LAK predicts that a vacancy on an O site in an Ru(0001)/a-SiO₂/Ru(0001) stack enriched by 1.1 O atoms per square nanometre (8.0 Å from the electrode's outer plane at interface 2, in the amorphous SiO2, at a site bonded to 2 Si, 10.5×10¹³ per cm²) (remark: one site in one model; not checked against measurements) has a defect formation energy for electrons exchanged with the electrode Fermi level, with respect to O₂ molecules of 5.55 eV, an E_scav(O), this site → interstitial in the electrode interior (negative = exothermic) of 6.42 eV and a ΔE(O: this site → nearer interface), negative if favorable of 2.68 eV.
LAK gives tantalum on hafnium's site in a stack of monoclinic HfO₂(001) sandwiched between TaC(001) electrodes (3.3 Å from the electrode's outer plane at interface 1, in the monoclinic HfO2, at a site bonded to 1 C + 5 O, 7.5×10¹³ per cm²) (remark: one site in one model; the defect moves or rebonds away from this site; includes another atom's leaving its site; includes a wider rearrangement of the stack; not checked against measurements) a formation energy at the electrode's Fermi level (against bcc Ta and hcp Hf) of 0.96 eV.